Simulation summary

[PBEsol] wurtzite InN (P63mc), (11-20) surface, 3.6 Å film: electron affinity χ = 4.46 eV; vs measured: InN (P63mc): electron affinity = 5.8 eV (approximate)
[r²SCAN] P, zinc at a substitutional site in a sheet, 1 in 32: total magnetic moment per cell = 1 μB, max. atomic spin moment ms = 0.093 μB
[EAM (force field)] Ag3Pt (Pm-3m), (111) surface, 6.9 Å film: specific surface energy = 1.25 J m-2
[LDA (VWN)] ordered Sr0.5Ca0.5Cl2 (R-3m): calculated electronic band gap = 4.73 eV
[PBEsol] ordered PbSe0.625S0.375, sheet: electron affinity χ = 3.17 eV
[PBE] GaAl (Aem2): mean density of states in a window of roughly ±0.4 eV centred on EF = 0.212 states/eV per atom
[PBE] bcc Cr, molybdenum at a substitutional site, 1 in 32 (remark: doubtful): mean density of states in a window of roughly ±0.4 eV centred on EF = 0.779 states/eV per atom
[HSE06@PBE] HfZrSe4 (C2/m), sheet, 1 layer: calculated electronic band gap = 1.19 eV
[PBE] GeHf2N4 (P21/m): CBM effective mass = 0.43 m₀
[HSE06@PBE] alpha-quartz GeO2(0001), 9.5 Å film: calculated electronic band gap = 5.41 eV; vs measured: bulk GeO2 (hexagonal, quartz type, P3121): band gap = 6.6 eV
[PBE+D3(BJ)] Ca3PbI8 (P-3m1): V/N = 40.0 A^3/atom
[PBE] Ga6BiPO14 (R3m): CBM effective mass = 0.55 m₀
[r²SCAN] YZrCl2, sheet (remark: doubtful): mean density of states in a window of roughly ±0.4 eV centred on EF = 0.588 states/eV per atom
[LDA] beta-Si3N4 (P63/m), nitrogen-site carbon (site 2 of 2), 12.5% C: total magnetic moment per cell = 0.986 μB, max. atomic spin moment ms = 0.698 μB
[PBEsol] InGaAsSb (Pm): lattice constant a = 7.473 Å, unit-cell parameter b = 4.316 Å, c lattice constant = 10.57 Å, D_calc = 5.570 g/cm^3, mean NN distance = 2.558 Å, angle between the a and c axes of the conventional cell = 90.01 deg
[rev-vdW-DF2] In2O3 (C2/m), (110) surface, 9.5 Å film: ionization potential = 6.29 eV; vs measured: In2O3 (Ia-3): ionisation energy = 8.15 eV